Simulation summary

aqueous Si-Ge scission with HF2⁻ as the etching species (SiH(SiH3)2-GeH3 cluster for SiGe), associative attack at 1 molar etchant, with 3 more water molecules included explicitly | PBE0-D3(BJ)/SMD//B3LYP-D4 (remark: this method missed its lab check) | reactant-complex free energy at 25 °C, referenced to the free reactants 32.1 kJ/mol | ΔG_TS1 relative to the sum of the isolated reactants (Si–F bond making, T = 25 °C) 68.3 kJ/mol | Gibbs free energy of the intermediate (adduct) relative to the separated reactants at 25 °C 64.7 kJ/mol | Gibbs free energy ΔG at 25 °C of the second transition state, involving cleavage of the Si–Ge bond and 2 hydrogen transfers, referenced to infinitely separated reactants 121.1 kJ/mol | relative Gibbs energy of the post-reaction complex (25 °C, separated reactants as zero) -2.7 kJ/mol
acid hydrolysis of the Sn–O bond in the SnO2 cluster model Sn(OH)3-OSn(OH)3 by aqueous H3O⁺, 6 more waters included explicitly, 1 mol dm⁻³ etchant, proceeds by hydrolysis | ωB97M-V/SMD//B3LYP-D4 (remark: this method missed its lab check; includes the metal's uptake of water; the metal may hold too few waters; forms with a further bridge, which can be much lower, were left out) | reactant-complex free energy at 25 °C, referenced to the free reactants -92.6 kJ/mol | transition-state Gibbs energy with respect to the separated reactants (Sn–O scission, 25 °C) -50.0 kJ/mol | relative Gibbs energy of the post-reaction complex (25 °C, separated reactants as zero) -50.3 kJ/mol
aqueous cleavage of the Si-N bond of SiCl(OH)2-NHSiH3 (a cluster model of nitride with leftover Cl) by water, associative pathway in pure water, 3 extra explicit H2O | DLPNO-CCSD(T)/CBS//B3LYP-D4 plus ωB97M-V/SMD solvation (remark: this method missed its lab check) | reactant-complex free energy at 25 °C, referenced to the free reactants 11.1 kJ/mol | ΔG_TS1 relative to the sum of the isolated reactants (Si–O bond making, T = 25 °C) 46.2 kJ/mol | relative free energy ΔG of the adduct IM1 at 25 °C (separated reactants taken as zero) 29.9 kJ/mol | free energy of intermediate 2 (an adduct) with respect to the isolated reactants at 25 °C 66.6 kJ/mol | Int3 adduct free energy vs. free reactants (25 °C) -4.4 kJ/mol | free energy of the Si–N bond-breaking transition state TS4 relative to the isolated reactants at 25 °C 14.4 kJ/mol
F⁻ attack in aqueous solution that breaks the Si–Si bond of SiH(OH)-Si on a (100)-type edge of a ten-atom silicon cage passivated with hydrogen, associative attack at 1 molar etchant, with 3 more water molecules included explicitly | r2SCAN-D4/SMD//B3LYP-D4 (remark: this method missed its lab check) | reactant-complex free energy at 25 °C, referenced to the free reactants 10.6 kJ/mol | ΔG_TS1 relative to the sum of the isolated reactants (Si–F bond making, T = 25 °C) 45.4 kJ/mol | relative free energy ΔG of the adduct IM1 at 25 °C (separated reactants taken as zero) 24.6 kJ/mol | Gibbs free energy of the second intermediate (bond cleaved, new group on the central atom) relative to the separated reactants at 25 °C 29.3 kJ/mol | Gibbs free energy of TS3 (H transfer) relative to the separated reactants at 25 °C 27.8 kJ/mol | relative Gibbs energy of the post-reaction complex (25 °C, separated reactants as zero) -39.0 kJ/mol
Si-N cleavage reaction in the SiN_x wet etch by aqueous H3PO4 (model cluster Si(OH)3-NH2), associative attack at 1 molar etchant, with 4 more water molecules included explicitly | ωB97M-V/SMD//B3LYP-D4 (remark: this method missed its lab check) | reactant-complex free energy at 25 °C, referenced to the free reactants -6.4 kJ/mol | ΔG_TS1 relative to the sum of the isolated reactants (Si–O bond making, T = 25 °C) 3.0 kJ/mol | Gibbs free energy of the intermediate (adduct) relative to the separated reactants at 25 °C -28.3 kJ/mol | free energy of the second transition state (Si–N bond breaking) relative to the isolated reactants at 25 °C -7.0 kJ/mol | relative Gibbs energy of the post-reaction complex (25 °C, separated reactants as zero) -66.8 kJ/mol
aqueous Mo-O scission with HF2⁻ as the etching species (MoO2(OH)-OMoO2OH cluster for MoO3), 3 additional explicit H₂O, etchant at 1 mol L⁻¹, path starting with binding of the new group at the metal center | r2SCAN-D4/SMD//B3LYP-D4 (remark: this method missed its lab check; includes the metal's uptake of water; the metal may hold too few waters; forms with a further bridge, which can be much lower, were left out) | reactant-complex free energy at 25 °C, referenced to the free reactants -30.9 kJ/mol | ΔG_TS1 referenced to the separate reactants (Mo–F bond making and H transfer, T = 25 °C) -24.7 kJ/mol | ΔG of the first intermediate (bond unbroken, new non-aqua ligand on the metal) vs. separated reactants at 25 °C -39.5 kJ/mol | ΔG(separated reactants → TS2) for Mo–F bond formation with transfer of H at 25 °C -30.7 kJ/mol | relative free energy of the bond-intact second intermediate bearing a new non-aqua ligand on the metal (25 °C, sum of isolated reactants set to zero) -59.1 kJ/mol | relative Gibbs energy of the post-reaction complex (25 °C, separated reactants as zero) -27.8 kJ/mol
Si(SiH3)2(OH)-SiH3 + ClO⁻ reaction in water (Si–Si bond oxidation, silicon cluster model), 1 M etchant, +3 explicit H2O, multi-step oxidation | ωB97M-V/SMD//B3LYP-D4 (remark: this method missed its lab check) | reactant-complex free energy at 25 °C, referenced to the free reactants 17.9 kJ/mol | ΔG_TS1 relative to the sum of the isolated reactants (Si–O bond making, T = 25 °C) 40.3 kJ/mol | G(intermediate) − G(separated reactants) with the bond still intact at 25 °C 30.5 kJ/mol | Gibbs energy of the second transition state relative to the separated reactants (Si-O forms, Si-Si breaks and O-Cl breaks, 25 °C) 44.6 kJ/mol | relative Gibbs energy of the post-reaction complex (25 °C, separated reactants as zero) -479.3 kJ/mol
aqueous reaction of water with the SnO2 model cluster Sn(OH)2F-OSn(OH)3 that breaks the Sn–O bond, hydrolysis pathway, in pure water, 3 extra water molecules treated explicitly | PBE0-D3(BJ)/SMD//B3LYP-D4 (remark: this method missed its lab check; includes the metal's uptake of water; the metal may hold too few waters; forms with a further bridge, which can be much lower, were left out) | reactant-complex free energy at 25 °C, referenced to the free reactants -89.3 kJ/mol | transition-state Gibbs energy with respect to the separated reactants (Sn–O scission, 25 °C) -50.0 kJ/mol | relative Gibbs energy of the post-reaction complex (25 °C, separated reactants as zero) -65.9 kJ/mol
the aqueous cleavage of the Si-N bond of Si(NH2)3-N(SiH3)2 (a cluster model of silicon nitride) by NH3, 3 further explicit waters, etchant at 1 mol/L, associative path | r2SCAN-D4/SMD//B3LYP-D4 (remark: this method missed its lab check) | reactant-complex free energy at 25 °C, referenced to the free reactants 16.7 kJ/mol | ΔG_TS1 referenced to the separate reactants (Si–O bond making and H transfer, T = 25 °C) 83.6 kJ/mol | relative free energy ΔG of the adduct IM1 at 25 °C (separated reactants taken as zero) -1.2 kJ/mol | free energy of intermediate 2 (an adduct) with respect to the isolated reactants at 25 °C 58.9 kJ/mol | Gibbs free energy of TS3 (Si-N bond cleavage and H transfer) relative to the separated reactants at 25 °C 105.0 kJ/mol | relative Gibbs energy of the post-reaction complex (25 °C, separated reactants as zero) 13.6 kJ/mol
splitting by F⁻, with water as the solvent, of the Ti–N bond in the TiF3-NH2 cluster used to model the oxidised surface of a nitride of titanium, 3 additional explicit H₂O, etchant at 1 mol L⁻¹, path starting with binding of the new group at the metal center | LC-ωPBE-D3(BJ)/SMD//B3LYP-D4 (remark: this method missed its lab check; includes the metal's uptake of water; the metal may hold too few waters) | reactant-complex free energy at 25 °C, referenced to the free reactants -81.5 kJ/mol | ΔG_TS1 relative to the sum of the isolated reactants (Ti–F bond making, T = 25 °C) -55.1 kJ/mol | ΔG(separated reactants → intermediate) at 25 °C, with the bond still intact and a new ligand other than water on the metal -117.4 kJ/mol | free energy of the second transition state (Ti–N bond breaking) relative to the isolated reactants at 25 °C -78.4 kJ/mol | relative Gibbs energy of the post-reaction complex (25 °C, separated reactants as zero) -118.0 kJ/mol
the aqueous cleavage of the Si-H bond of SiH(SiH3)2-H (a cluster model of silicon) by F⁻, 1 further explicit water, etchant at 1 mol/L, associative path | ωB97M-V/SMD//B3LYP-D4 (remark: this method missed its lab check; with so few waters the separated reactants lie too high, so the etchant seems too reactive) | reactant-complex free energy at 25 °C, referenced to the free reactants 17.3 kJ/mol | ΔG_TS1 relative to the sum of the isolated reactants (Si–F bond making, T = 25 °C) 24.8 kJ/mol | Gibbs free energy of the intermediate (adduct) relative to the separated reactants at 25 °C 9.7 kJ/mol | ΔG_TS2 (Si-H breaking + H transfer, T = 25 °C, relative to the free reactants) 72.1 kJ/mol | relative Gibbs energy of the post-reaction complex (25 °C, separated reactants as zero) -39.0 kJ/mol
the aqueous cleavage of the Zn-O bond of Zn(OH)(H2O)2-OZn(OH)(H2O)2 (a cluster model of an oxide of In, Ga, Zn or Sn, such as IGZO or ITO) by water (helped by NH3), 3 further explicit waters, etchant at 1 mol/L, hydrolysis | r2SCAN-D4/SMD//B3LYP-D4 (remark: this method missed its lab check; includes the metal's uptake of water; the metal may hold too few waters; forms with a further bridge, which can be much lower, were left out) | reactant-complex free energy at 25 °C, referenced to the free reactants -25.3 kJ/mol | transition-state Gibbs energy with respect to the separated reactants (Zn–O scission, 25 °C) 11.3 kJ/mol | relative Gibbs energy of the post-reaction complex (25 °C, separated reactants as zero) -9.6 kJ/mol
Si–O bond-breaking reaction of the OH⁻ anion with the zirconium silicate cluster Si(OH)3-OZr(OH)3 in water, associative attack at 1 molar etchant, with 3 more water molecules included explicitly | LC-ωPBE-D3(BJ)/SMD//B3LYP-D4 (remark: this method missed its lab check; includes the metal's uptake of water; the metal may hold too few waters; forms with a further bridge, which can be much lower, were left out) | reactant-complex free energy at 25 °C, referenced to the free reactants -63.1 kJ/mol | ΔG_TS1 relative to the sum of the isolated reactants (Si–O bond making, T = 25 °C) 14.2 kJ/mol | relative free energy ΔG of the adduct IM1 at 25 °C (separated reactants taken as zero) 4.1 kJ/mol | free energy of intermediate 2 (an adduct) with respect to the isolated reactants at 25 °C -22.0 kJ/mol | G(TS3, Si-O breaking) − ΣG(isolated reactants) at 25 °C -4.2 kJ/mol | relative Gibbs energy of the post-reaction complex (25 °C, separated reactants as zero) -44.6 kJ/mol
cleavage of the Y-O bond in Y(OH)2(H2O)-OSi(OH)3 (a model cluster for Y silicate) by aqueous H3PO4, 3 additional explicit H₂O, etchant at 1 mol L⁻¹, path starting with binding of the new group at the metal center | r2SCAN-D4/SMD//B3LYP-D4 (remark: this method missed its lab check; includes the metal's uptake of water; the metal may hold too few waters; forms with a further bridge, which can be much lower, were left out) | reactant-complex free energy at 25 °C, referenced to the free reactants -103.2 kJ/mol | ΔG_TS1 relative to the sum of the isolated reactants (Y–O bond making, T = 25 °C) -90.8 kJ/mol | ΔG of the first intermediate (bond unbroken, new non-aqua ligand on the metal) vs. separated reactants at 25 °C -130.3 kJ/mol | G(TS2, 2 H transfers) − G(separated reactants) at 25 °C -120.3 kJ/mol | relative free energy of the bond-intact second intermediate bearing a new non-aqua ligand on the metal (25 °C, sum of isolated reactants set to zero) -120.4 kJ/mol | relative Gibbs energy of the post-reaction complex (25 °C, separated reactants as zero) -103.6 kJ/mol
aqueous cleavage of the Hf-O bond of Hf(OH)3-OTi(OH)3 (a cluster model of doped or mixed HfO2) by HF, 3 additional explicit H₂O, etchant at 1 mol L⁻¹, path starting with binding of the new group at the metal center | ωB97M-V/C-PCM//B3LYP-D4 (remark: this method missed its lab check; includes the metal's uptake of water; the metal may hold too few waters; forms with a further bridge, which can be much lower, were left out) | reactant-complex free energy at 25 °C, referenced to the free reactants -78.1 kJ/mol | ΔG_TS1 relative to the sum of the isolated reactants (Hf–F bond making, T = 25 °C) -44.4 kJ/mol | ΔG of the first intermediate (bond unbroken, new non-aqua ligand on the metal) vs. separated reactants at 25 °C -124.4 kJ/mol | free energy of the hydrogen-transfer transition state TS2 with respect to the isolated reactants at 25 °C -63.8 kJ/mol | relative free energy of the bond-intact second intermediate bearing a new non-aqua ligand on the metal (25 °C, sum of isolated reactants set to zero) -89.6 kJ/mol | G(TS3, Hf-O breaking) − ΣG(isolated reactants) at 25 °C -38.5 kJ/mol
Si-N cleavage reaction in the SiN_x wet etch by aqueous H3PO4 (model cluster Si(NHSiH3)F2-NHSiH3), associative attack at 1 molar etchant, with 3 more water molecules included explicitly | r2SCAN-D4/SMD//B3LYP-D4 (remark: this method missed its lab check) | reactant-complex free energy at 25 °C, referenced to the free reactants 24.6 kJ/mol | ΔG_TS1 relative to the sum of the isolated reactants (Si–O bond making, T = 25 °C) 28.7 kJ/mol | relative free energy ΔG of the adduct IM1 at 25 °C (separated reactants taken as zero) 21.8 kJ/mol | G(TS2, 2 H transfers) − G(separated reactants) at 25 °C 24.2 kJ/mol | free energy of intermediate 2 (an adduct) with respect to the isolated reactants at 25 °C -8.5 kJ/mol | G(TS3, Si-N breaking) − ΣG(isolated reactants) at 25 °C 6.1 kJ/mol
aqueous-phase Si–C scission by F⁻ in the Si(OH)3-CH2SiH3 cluster model of SiC or SiCO, associative attack at 1 molar etchant, with 4 more water molecules included explicitly | ωB97M-V/SMD//B3LYP-D4 (remark: this method missed its lab check) | reactant-complex free energy at 25 °C, referenced to the free reactants 14.0 kJ/mol | ΔG_TS1 relative to the sum of the isolated reactants (Si–F bond making, T = 25 °C) 49.0 kJ/mol | Gibbs free energy of the intermediate (adduct) relative to the separated reactants at 25 °C 35.8 kJ/mol | ΔG_TS2 relative to the free reactants (Si-C breaking with H transfer, T = 25 °C) 136.5 kJ/mol | relative Gibbs energy of the post-reaction complex (25 °C, separated reactants as zero) -62.8 kJ/mol
aqueous cleavage of the Hf-O bond of Hf(OH)3-OAl(OH)2(H2O) (a cluster model of doped or mixed HfO2) by H3PO4, 3 additional explicit H₂O, etchant at 1 mol L⁻¹, path starting with binding of the new group at the metal center | PBE0-D3(BJ)/SMD//B3LYP-D4 (remark: this method missed its lab check; includes the metal's uptake of water; the metal may hold too few waters; forms with a further bridge, which can be much lower, were left out) | reactant-complex free energy at 25 °C, referenced to the free reactants -39.0 kJ/mol | ΔG of the first intermediate (bond unbroken, new non-aqua ligand on the metal) vs. separated reactants at 25 °C -65.7 kJ/mol | free energy of the hydrogen-transfer transition state TS2 with respect to the isolated reactants at 25 °C -43.3 kJ/mol | relative free energy of the bond-intact second intermediate bearing a new non-aqua ligand on the metal (25 °C, sum of isolated reactants set to zero) -111.9 kJ/mol | G(TS3, Hf-O breaking) − ΣG(isolated reactants) at 25 °C -59.8 kJ/mol | relative Gibbs energy of the post-reaction complex (25 °C, separated reactants as zero) -68.5 kJ/mol
aqueous oxidation of the Si-H bond of Si(SiH3)(CH3)(OH)-H (a cluster model of silicon with carbon) by HO2⁻, 1 M etchant, +3 explicit H2O, multi-step oxidation | LC-ωPBE-D3(BJ)/SMD//B3LYP-D4 (remark: this method missed its lab check) | reactant-complex free energy at 25 °C, referenced to the free reactants -5.1 kJ/mol | Gibbs free energy of the intermediate (adduct) relative to the separated reactants at 25 °C 19.1 kJ/mol | Gibbs free energy of TS2 (H–O formation, Si–H and O–O cleavage, H transfer) relative to the separated reactants at 25 °C 85.6 kJ/mol | relative Gibbs energy of the post-reaction complex (25 °C, separated reactants as zero) -437.2 kJ/mol
bond-cleaving attack of water, assisted by F⁻, on the Si–N bond of the Si3N4 cluster model Si(NHSiH3)3-NH2 in the aqueous phase, associative attack at 1 molar etchant, with 3 more water molecules included explicitly | ωB97M-V/SMD//B3LYP-D4 (remark: this method missed its lab check) | reactant-complex free energy at 25 °C, referenced to the free reactants 23.2 kJ/mol | ΔG_TS1 relative to the sum of the isolated reactants (Si–O bond making, T = 25 °C) 103.9 kJ/mol | Gibbs free energy of the intermediate (adduct) relative to the separated reactants at 25 °C 10.2 kJ/mol | relative Gibbs energy of the post-reaction complex (25 °C, separated reactants as zero) -29.1 kJ/mol
the aqueous cleavage of the Si-O bond of Si(OH)2F-OSiH3 (a cluster model of SiO2) by acid hydrolysis with H3O⁺, no further explicit waters, etchant at 1 mol/L, associative path | DLPNO-CCSD(T)/CBS//B3LYP-D4 plus ωB97M-V/SMD solvation (remark: this method missed its lab check; with so few waters the separated reactants lie too high, so the etchant seems too reactive) | reactant-complex free energy at 25 °C, referenced to the free reactants 9.3 kJ/mol | ΔG_TS1 referenced to the separate reactants (Si–O bond making and H transfer, T = 25 °C) 86.7 kJ/mol | Gibbs free energy of the intermediate (adduct) relative to the separated reactants at 25 °C 57.9 kJ/mol | free energy of the second transition state (Si–O bond breaking) relative to the isolated reactants at 25 °C 87.0 kJ/mol | relative Gibbs energy of the post-reaction complex (25 °C, separated reactants as zero) 45.6 kJ/mol
scission of the germanium–oxygen bond in Ge(OH)3-OSiH3 (a molecular model for the oxide of SiGe) by H2SO4 in water, associative mechanism, 3 additional explicit waters, preformed etchant complex at 1 mol/L | ωB97M-V/C-PCM//B3LYP-D4 (remark: this method missed its lab check) | reactant-complex free energy at 25 °C, referenced to the free reactants 12.9 kJ/mol | ΔG_TS1 referenced to the separate reactants (Ge–O bond making and H transfer, T = 25 °C) 13.0 kJ/mol | relative free energy ΔG of the adduct IM1 at 25 °C (separated reactants taken as zero) 24.7 kJ/mol | free energy of the hydrogen-transfer transition state TS2 with respect to the isolated reactants at 25 °C 21.5 kJ/mol | free energy of intermediate 2 (an adduct) with respect to the isolated reactants at 25 °C 20.0 kJ/mol | Gibbs free energy of TS3 (H transfer) relative to the separated reactants at 25 °C 28.4 kJ/mol
Ge-Si cleavage by aqueous HO2⁻ (O-O bond preserved) in a Ge(SiH3)(OH)2-SiH3 cluster representing SiGe, associative attack at 1 molar etchant, with 3 more water molecules included explicitly | PBE0-D3(BJ)/SMD//B3LYP-D4 (remark: this method missed its lab check) | reactant-complex free energy at 25 °C, referenced to the free reactants 1.7 kJ/mol | Gibbs free energy of the intermediate (adduct) relative to the separated reactants at 25 °C 17.5 kJ/mol | Gibbs free energy ΔG at 25 °C of the second transition state, in which the Ge–Si bond breaks and H is transferred, referenced to infinitely separated reactants 90.8 kJ/mol | relative Gibbs energy of the post-reaction complex (25 °C, separated reactants as zero) -0.4 kJ/mol
aqueous Zr-O scission with HF2⁻ as the etching species (ZrF3-OZr(OH)3 cluster for ZrO2), 3 additional explicit H₂O, etchant at 1 mol L⁻¹, path starting with binding of the new group at the metal center | PBE0-D3(BJ)/SMD//B3LYP-D4 (remark: this method missed its lab check; includes the metal's uptake of water; the metal may hold too few waters; forms with a further bridge, which can be much lower, were left out) | reactant-complex free energy at 25 °C, referenced to the free reactants -63.8 kJ/mol | ΔG_TS1 referenced to the separate reactants (Zr–F bond making and H transfer, T = 25 °C) -45.3 kJ/mol | ΔG of the first intermediate (bond unbroken, new non-aqua ligand on the metal) vs. separated reactants at 25 °C -108.4 kJ/mol | ΔG(separated reactants → TS2) for Zr–F bond formation with transfer of H at 25 °C -71.3 kJ/mol | relative free energy of the bond-intact second intermediate bearing a new non-aqua ligand on the metal (25 °C, sum of isolated reactants set to zero) -133.5 kJ/mol | TS3 Gibbs energy vs. free reactants (2 H transfers, 25 °C) -103.2 kJ/mol
bond-cleaving attack of water, assisted by F⁻, on the Si–N bond of the Si3N4 cluster model Si(NH2)3-NHSiH3 in the aqueous phase, associative attack at 1 molar etchant, with 3 more water molecules included explicitly | PBE0-D3(BJ)/SMD//B3LYP-D4 (remark: this method missed its lab check) | reactant-complex free energy at 25 °C, referenced to the free reactants 17.7 kJ/mol | ΔG(separated reactants → TS1) for Si-O formation with 2 H transfers at 25 °C 76.9 kJ/mol | relative free energy ΔG of the adduct IM1 at 25 °C (separated reactants taken as zero) 18.7 kJ/mol | free energy of the hydrogen-transfer transition state TS2 with respect to the isolated reactants at 25 °C 51.0 kJ/mol | free energy of intermediate 2 (an adduct) with respect to the isolated reactants at 25 °C 52.4 kJ/mol | Int3 adduct free energy vs. free reactants (25 °C) 45.7 kJ/mol
aqueous In-O scission with OH⁻ as the etching species (In(OH)F(H2O)-OIn(OH)2(H2O) cluster for In2O3), 3 more waters included explicitly, 1 mol dm⁻³ etchant, proceeds by hydrolysis | ωB97M-V/SMD//B3LYP-D4 (remark: this method missed its lab check; includes the metal's uptake of water; the metal may hold too few waters; forms with a further bridge, which can be much lower, were left out) | reactant-complex free energy at 25 °C, referenced to the free reactants -85.3 kJ/mol | transition-state Gibbs energy with respect to the separated reactants (In–O scission, 25 °C) -50.0 kJ/mol | relative Gibbs energy of the post-reaction complex (25 °C, separated reactants as zero) -61.9 kJ/mol
aqueous cleavage of the Si-Si bond of SiH2(OH)-SiH2CH3 (a cluster model of carbon-doped silicon) by HF2⁻, associative attack at 1 molar etchant, with 3 more water molecules included explicitly | r2SCAN-D4/SMD//B3LYP-D4 (remark: this method missed its lab check) | reactant-complex free energy at 25 °C, referenced to the free reactants 14.7 kJ/mol | ΔG_TS1 relative to the sum of the isolated reactants (Si–F bond making, T = 25 °C) 53.6 kJ/mol | Gibbs free energy of the intermediate (adduct) relative to the separated reactants at 25 °C 34.7 kJ/mol | Gibbs free energy of TS2 (Si–Si cleavage with 2 H transfers) relative to the separated reactants at 25 °C 84.1 kJ/mol | relative Gibbs energy of the post-reaction complex (25 °C, separated reactants as zero) -104.2 kJ/mol
water-induced Si–O bond rupture in a low-κ organosilicate modeled as a Si(OSiH3)2(CH3)-OSiH3 cluster in aqueous solution, associative pathway in pure water, 3 extra explicit H2O | ωB97M-V/C-PCM//B3LYP-D4 (remark: this method missed its lab check) | reactant-complex free energy at 25 °C, referenced to the free reactants 31.0 kJ/mol | ΔG(separated reactants → TS1) for Si-O formation with 2 H transfers at 25 °C 123.5 kJ/mol | relative free energy ΔG of the adduct IM1 at 25 °C (separated reactants taken as zero) 114.2 kJ/mol | free energy of intermediate 2 (an adduct) with respect to the isolated reactants at 25 °C 102.4 kJ/mol | Gibbs free energy of the third transition state (Si–O cleavage with 3 H transfers) relative to the separated reactants at 25 °C 117.6 kJ/mol | relative Gibbs energy of the post-reaction complex (25 °C, separated reactants as zero) 34.2 kJ/mol
the aqueous cleavage of the Si-N bond of Si(OH)3-NHSi(CH3)3 (a cluster model of SiCN) by HF, 3 further explicit waters, etchant at 1 mol/L, associative path | r2SCAN-D4/SMD//B3LYP-D4 (remark: this method missed its lab check) | reactant-complex free energy at 25 °C, referenced to the free reactants 2.1 kJ/mol | ΔG_TS1 relative to the sum of the isolated reactants (Si–F bond making, T = 25 °C) 18.1 kJ/mol | Gibbs free energy of the intermediate (adduct) relative to the separated reactants at 25 °C -21.2 kJ/mol | free energy of the second transition state (Si–N bond breaking) relative to the isolated reactants at 25 °C -8.0 kJ/mol | relative Gibbs energy of the post-reaction complex (25 °C, separated reactants as zero) -45.2 kJ/mol
the aqueous cleavage of the Si-O bond of Si(OH)F2-OSi(OH)3 (a cluster model of SiO2) by HF, 3 further explicit waters, etchant at 1 mol/L, associative path | LC-ωPBE-D3(BJ)/SMD//B3LYP-D4 (remark: this method missed its lab check) | reactant-complex free energy at 25 °C, referenced to the free reactants 7.7 kJ/mol | ΔG_TS1 relative to the sum of the isolated reactants (Si–F bond making, T = 25 °C) 35.3 kJ/mol | relative free energy ΔG of the adduct IM1 at 25 °C (separated reactants taken as zero) 8.6 kJ/mol | free energy of the hydrogen-transfer transition state TS2 with respect to the isolated reactants at 25 °C 30.9 kJ/mol | free energy of intermediate 2 (an adduct) with respect to the isolated reactants at 25 °C 29.9 kJ/mol | relative Gibbs energy of the post-reaction complex (25 °C, separated reactants as zero) 20.8 kJ/mol
aqueous reaction of water with the GeSn model cluster GeF3-SnH3 that breaks the Ge–Sn bond, associative pathway in pure water, 3 extra explicit H2O | ωB97M-V/SMD//B3LYP-D4 (remark: this method missed its lab check) | reactant-complex free energy at 25 °C, referenced to the free reactants 25.5 kJ/mol | relative free energy ΔG of the adduct IM1 at 25 °C (separated reactants taken as zero) 40.3 kJ/mol | Gibbs free energy ΔG at 25 °C of the second transition state, involving cleavage of the Ge–Sn bond and 2 hydrogen transfers, referenced to infinitely separated reactants 171.8 kJ/mol | Gibbs free energy of the second intermediate (bond cleaved, new group on the central atom) relative to the separated reactants at 25 °C 163.8 kJ/mol | Gibbs free energy of TS3 (H transfer) relative to the separated reactants at 25 °C 171.2 kJ/mol | relative Gibbs energy of the post-reaction complex (25 °C, separated reactants as zero) 42.6 kJ/mol
aqueous Ga-O scission with OH⁻ as the etching species (Ga(OH)2(H2O)-OGa(OH)2(H2O) cluster for Ga2O3), 3 more waters included explicitly, 1 mol dm⁻³ etchant, proceeds by hydrolysis | PBE0-D3(BJ)/SMD//B3LYP-D4 (remark: this method missed its lab check; includes the metal's uptake of water; the metal may hold too few waters; forms with a further bridge, which can be much lower, were left out) | reactant-complex free energy at 25 °C, referenced to the free reactants -55.1 kJ/mol | transition-state Gibbs energy with respect to the separated reactants (Ga–O scission, 25 °C) -24.6 kJ/mol | relative Gibbs energy of the post-reaction complex (25 °C, separated reactants as zero) -43.6 kJ/mol